Simulation summary

Calculations on the reaction Mo(MeCp)(CO)2(NO) → Mo(MeCp)(CO)2(NO)* (between the inhibitors; Mo(MeCp)(CO)2(NO) = dicarbonyl(methylcyclopentadienyl)(nitrosyl)molybdenum) at a full inhibitor layer of butanethiol (bound by BuSH → C4H9S* + ½ H2; 6.1 per nm²), less one molecule per cell, on bare W(110) (1.48 nm² cell) with rev-vdW-DF2//r2SCAN+rVV10 (remark: not checked against measurements; the reference layer relaxed to a lower form; the top may be a constrained point on the way into the layer) yield a transition-state energy (relative to the separated reactants) of 0.97 eV and an activation barrier (from the adsorbed state) of 1.52 eV.
With optB88-vdW//r2SCAN+rVV10, we obtain for the reaction Ru(tmm)(CO)3 → Ru(tmm)(CO)2* + CO* (Ru(tmm)(CO)3 = tricarbonyl(trimethylenemethane)ruthenium) at a full inhibitor layer of thiophene (bound by thiophene → C4H3S* + ½ H2; 4.7 per nm²), less one molecule per cell, on clean (111) surface of copper (supercell area of 1.48 nm²) (remark: not checked against measurements; from a constrained structure, not a true saddle; the inhibitors move aside, over an unknown barrier) a transition-state energy (relative to the separated reactants) of 1.58 eV, an activation barrier (from the adsorbed state) of 2.46 eV and a shift of the transition-state energy by the inhibitor (inhibited less uninhibited surface, each at its best site) of 1.62 eV.
Calculations on the reaction [C2H3O2]* + Ru(EtCp)(NC4H4) → EtCp* + [C2H3O2]Ru(NC4H4)* (Ru(EtCp)(NC4H4) = (ethylcyclopentadienyl)(pyrrolyl)ruthenium) at a full inhibitor layer of acetic acid (bound by AcOH → C2H3O2* + ½ H2; 5.6 per nm²) on pristine TiN(100) (supercell area of 1.78 nm²) with rev-vdW-DF2//r2SCAN+rVV10 (remark: not checked against measurements; from a constrained structure, not a true saddle) yield a transition-state energy (relative to the separated reactants) of 4.90 eV.
Calculations on the reaction Ru(EtCp)2 → C14H17Ru* + H* (by C-H scission; Ru(EtCp)2 = bis(ethylcyclopentadienyl)ruthenium) at a full inhibitor layer of acetone (bound by acetone → C3H5O* + ½ H2; 4.4 per nm²), less one molecule per cell, on clean (0001) surface of ruthenium (supercell area of 1.57 nm²) with r2SCAN+rVV10 (remark: not checked against measurements; an unconfirmed saddle; the inhibitors move aside, over an unknown barrier) yield a transition-state energy (relative to the separated reactants) of -0.20 eV, an activation barrier (from the adsorbed state) of 0.86 eV and a shift of the transition-state energy by the inhibitor (inhibited less uninhibited surface, each at its best site) of 2.09 eV.
Calculations on the reaction O-H* + GaCl3 → O-GaCl2* + HCl at a full inhibitor layer of aniline (bound by aniline + OH* → C6H6N* + H2O; 4.2 per nm²) on a-HfO2 (6.7 OH/nm²) (supercell area of 1.19 nm²) with HSE06-D3(BJ)//r2SCAN+rVV10 (remark: not checked against measurements; one patch of a glass that a learned potential made) yield a transition-state energy (relative to the separated reactants) of 0.52 eV, an activation barrier (from the adsorbed state) of 1.66 eV, a shift of the transition-state energy by the inhibitor (inhibited less uninhibited surface, each at its best site) of 1.87 eV, a reaction energy (from the separated reactants to the adsorbed products) of 0.34 eV and a reaction energy (from the separated reactants to the separated products) of -0.23 eV.
With optB88-vdW//r2SCAN+rVV10, we obtain for the reaction CCTBA → Co2(CO)5(C6H10)* + CO (CCTBA = dicobalt hexacarbonyl tert-butylacetylene) at a full inhibitor layer of (dimethylamino)trimethylsilane (bound by SiMe3(NMe2) + H* → SiC3H9* + C2H7N; 2.8 per nm²), less one molecule per cell, on a-SiO2 (4.1 OH/nm²) (supercell area of 1.45 nm²) (remark: not checked against measurements; from a constrained structure, not a true saddle; one patch of a glass that a learned potential made; the slab has a lower form) a transition-state energy (relative to the separated reactants) of 0.34 eV, an activation barrier (from the adsorbed state) of 1.52 eV and a shift of the transition-state energy by the inhibitor (inhibited less uninhibited surface, each at its best site) of 0.08 eV.
With rev-vdW-DF2//r2SCAN+rVV10, we obtain for the reaction ZnEt2 → C4H9Zn* + H* (by C-H scission; ZnEt2 = diethylzinc) at a full inhibitor layer of butanethiol (bound by BuSH → C4H9S* + ½ H2; 5.9 per nm²) on bare Mo(110) (1.54 nm² cell) (remark: not checked against measurements; the inhibitors move aside, over an unknown barrier; the top may be a constrained point on the way into the layer) a transition-state energy (relative to the separated reactants) of 1.97 eV and a shift of the transition-state energy by the inhibitor (inhibited less uninhibited surface, each at its best site) of 3.38 eV.